Simulation summary

- Sn2Ti2Ca (P4/nmm): SevenNet-0 (machine-learned potential) formation energy -0.14 eV per atom
- Li6NSb (P-6m2): PET-OMat-S (machine-learned potential) lowest optical phonon at the zone centre (negative if imaginary) -204.6 cm⁻¹